DFT results

We ran ωB97X-D3(BJ) on the gas-phase abstraction MoCp2Cl2 + SiCl3 → MoCp2Cl + SiCl4 and found that its molar reaction entropy Δ$_{r}$S at T = 298 K and p = 1 bar is -22.6 J/(mol K) and its ZPE correction to ΔH$_{rxn}$ is -2.1 kJ/mol.

We ran ωB97X-D3(BJ) on the gas-phase conversion of GeCl$_{3}$OH to GeCl$_{2}$(OH)$_{2}$ via protonolysis by H$_{2}$O with release of HCl and found that its molar reaction entropy Δ$_{r}$S at T = 298 K and p = 1 bar is -2.5 J/(mol K) and its ZPE correction to ΔH$_{rxn}$ is -5.4 kJ/mol.

We ran ωB97X-D3(BJ) on the gas-phase reaction SiCl3(CH2CH2CH3) + Si(OCH3)(OSiH3)3 → SiCl2(OCH3)(CH2CH2CH3) + SiCl(OSiH3)3 (second reactant: a molecular model of a methoxy group; surface modeled: silica) and found that its molar reaction entropy Δ$_{r}$S at T = 298 K and p = 1 bar is -6.7 J/(mol K).

We ran ωB97X-D3(BJ) on the gas-phase ligand exchange Cu(hfac)(cod) + BH3 → CuH(cod) + BH2OC(CF3)(CHC(CF3)(O)) (cod: 1,5-cyclooctadiene, hfac: hexafluoroacetylacetonate) and found that its molar reaction entropy Δ$_{r}$S at T = 298 K and p = 1 bar is 39.6 J/(mol K) and its ZPE correction to ΔH$_{rxn}$ is 8.1 kJ/mol.

We ran ωB97X-D3(BJ) on the vapor-phase conversion of TaH(CH$_{3}$O)$_{4}$ and AlH$_{3}$ into TaH$_{2}$(CH$_{3}$O)$_{3}$ and AlH$_{2}$(CH$_{3}$O) by exchange of ligands and found that its molar reaction entropy Δ$_{r}$S at T = 298 K and p = 1 bar is 33.9 J/(mol K) and its ZPE correction to ΔH$_{rxn}$ is 5.6 kJ/mol.

When the vapor-phase oxidative addition (OA) step Rh(CH$_{2}$CHCH$_{2}$)(CO)$_{2}$ + HF → RhH(CH$_{2}$CHCH$_{2}$)F(CO)$_{2}$ is calculated with ωB97X-D3(BJ) (remark: the path may end in a higher isomer of the product), the molar reaction entropy Δ$_{r}$S at T = 298 K and p = 1 bar is -148.7 J/(mol K) and the ZPE correction to ΔH$_{rxn}$ is 7.4 kJ/mol.

When the gas-phase conversion of Al(CH$_{3}$O)$_{2}$F to Al(CH$_{3}$O)$_{3}$ via protonolysis by CH$_{3}$OH with release of HF is calculated with ωB97X-D3(BJ), the molar reaction entropy Δ$_{r}$S at T = 298 K and p = 1 bar is -27.3 J/(mol K) and the ZPE correction to ΔH$_{rxn}$ is -6.4 kJ/mol.

When the vapor-phase conversion of MoOF$_{4}$ and BCl$_{3}$ into MoOClF$_{3}$ and BCl$_{2}$F by exchange of ligands is calculated with ωB97X-D3(BJ), the molar reaction entropy Δ$_{r}$S at T = 298 K and p = 1 bar is 20.3 J/(mol K) and the ZPE correction to ΔH$_{rxn}$ is 1.4 kJ/mol.

We ran ωB97X-D3(BJ) on the gas-phase ligand exchange Rh(CH3)Cl2 + Al(CH3)3 → Rh(CH3)2Cl + Al(CH3)2Cl and found that its molar reaction entropy Δ$_{r}$S at T = 298 K and p = 1 bar is -5.6 J/(mol K) and its ZPE correction to ΔH$_{rxn}$ is 4.1 kJ/mol.

We ran ωB97X-D3(BJ) on the gas-phase ligand exchange RuCl4 + Al(C2H5)3 → Ru(C2H5)Cl3 + Al(C2H5)2Cl (remark: a ground state's spin is unsure) and found that its molar reaction entropy Δ$_{r}$S at T = 298 K and p = 1 bar is 14.6 J/(mol K) and its ZPE correction to ΔH$_{rxn}$ is 3.4 kJ/mol.

We ran ωB97X-D3(BJ) on the gas-phase abstraction pathway from B(CH$_{3}$)$_{3}$ + Cl to B(CH$_{2}$)(CH$_{3}$)$_{2}$ + HCl and found that its molar reaction entropy Δ$_{r}$S at T = 298 K and p = 1 bar is 29.6 J/(mol K) and its ZPE correction to ΔH$_{rxn}$ is -14.3 kJ/mol.

When the gas-phase ligand exchange Ru(MeCp)2 + AlCl3 → Ru(MeCp)Cl + Al(MeCp)Cl2 is calculated with ωB97X-D3(BJ), the molar reaction entropy Δ$_{r}$S at T = 298 K and p = 1 bar is 46.9 J/(mol K) and the ZPE correction to ΔH$_{rxn}$ is -2.6 kJ/mol.

When the homogeneous gas-phase abstraction Rh(η5-C5H4Et)(CO)2 + OH → Rh(cyclo[C(CH$_{2}$CH$_{2}$)CHCHCHCH])(CO)$_{2}$ + H$_{2}$O is calculated with ωB97X-D3(BJ), the molar reaction entropy Δ$_{r}$S at T = 298 K and p = 1 bar is 14.9 J/(mol K) and the ZPE correction to ΔH$_{rxn}$ is -6.5 kJ/mol.

We ran ωB97X-D3(BJ) on the gas-phase protolysis Ta(CH3O)2(NH2)3 + NH3 → Ta(CH3O)(NH2)4 + CH3OH and found that its molar reaction entropy Δ$_{r}$S at T = 298 K and p = 1 bar is 18.2 J/(mol K) and its ZPE correction to ΔH$_{rxn}$ is 1.1 kJ/mol.

We ran ωB97X-D3(BJ) on the gas-phase protolysis Ru(CH3)Cp(CO)2 + HCl → Ru(CH3)Cl(CO)2 + CpH and found that its molar reaction entropy Δ$_{r}$S at T = 298 K and p = 1 bar is 56.8 J/(mol K) and its ZPE correction to ΔH$_{rxn}$ is 5.5 kJ/mol.